Within r2SCAN meta-GGA, amorphous La1O0.91N0.39 on GaN (remark: a learned potential made the glass) is found to have an insulator density of 5.76 g/cc and an electronic dielectric constant of the gate insulator of 5.00.
a zinc oxide (11-20) [P6<sub>3</sub>mc]/HZO (10-2) [P2<sub>1</sub>] [ferroelectric hafnia (210)] stack was studied in r²SCAN+rVV10 with HSE06 band edges, where its VBO (film − the substrate) equals 0.678 eV and its CBO (film − the substrate) equals -2.52 eV.
Within r²SCAN+rVV10, Pm-3m NdZn(110) on Fm-3m CdF2(110) (remark: this method failed a lab check: work of separation) is found to have a separation work of 2.27 J m⁻².
BaMoO<sub>3</sub> (100) [Pm-3m] deposited on strontium hafnate (010) [Pnma] was studied in r²SCAN+rVV10, where its minimum interfacial distance equals 1.99 angstrom and its interface dipole (ID) equals 1.82 eV.